DFT results

TaSe4 (P4/mcc)
functional: r²SCAN
C44: 29.17 GPa
VRH Poisson's ratio: 0.225
longitudinal wave velocity of the polycrystalline aggregate: 3.912 km s⁻¹
polycrystalline transverse sound velocity: 2.330 km s⁻¹
θD from the mean sound velocity: 270.6 K